Simulation summary

CaRh2GeP (space group I4mm)
functional: OFR2
density of states N(E) averaged over approximately EF ± 0.4 eV: 0.497 states/eV per atom

Y2HfN3 (space group P-3m1), Zr substituting for Hf, 1 in 4
functional: DFT (PBEsol)
substitutional energy: 0.01 eV

RhCu5 (space group R32), (10-10) surface, 5.1 Å film
functional: HSE12
remark: doubtful: it includes the strain energy of another functional's geometry
specific surface energy: 1.66 J/m^2

KPtF₆ (potassium hexafluoroplatinate(V)) (space group R3̄, #148), (112̄0) slab, 7.4 Å thick
functional: r2SCAN meta-GGA
specific surface energy: 0.14 J/m^2

WTiC2 (space group P31m), (10-10) surface, 14.8 Å film
functional: TM
density of states N(E) averaged over approximately EF ± 0.2 eV: 0.415 states/eV per atom

CaY₃, thin (0001)-oriented layer, thickness ≈ 11 Å, indexed as {0001} in the underlying hexagonal cell, Sr substituted for the outermost Ca
functional: HSE06 hybrid DFT
computed Eg: 0.00 eV

LiO₂ (lithium superoxide) (space group P2₁/c, #14), neutral O vacancy (4-fold site), 24-site supercell, μ_O at the O-rich limit
functional: DFT (PBEsol)
E_form: 1.12 eV

Nb3Te (space group Pm-3n), Cd substituting for Nb, 1 in 24
functional: DFT (PBEsol)
substitutional energy: 2.49 eV

β-rubidium silanide (1 0 0) surface, 13.8 Å thick
functional: r2SCAN+D3(BJ)
ionization potential (IP): 4.65 eV

In₃Ga₅P₈ (space group Cm, #8), neutral In on the Ga site (site 5 of 5), supercell size: 48 atoms, reference: pure elements
functional: r2SCAN meta-GGA
E_form: 0.24 eV

Mg₉LaRh₃ (space group P1̄, #2), neutral Rh on the Mg site (next to 8 Mg and 2 Rh), supercell size: 26 atoms, reference: pure elements
functional: MS-B86bl
remark: doubtful: it includes the strain energy of another functional's geometry
E_form: -0.85 eV

WMo₂Ru₃ (112̄0) surface (space group P6̄m2, #187), 5.5 Å thick
functional: r2SCAN meta-GGA
density of states N(E) averaged over approximately EF ± 0.2 eV: 0.988 states/eV per atom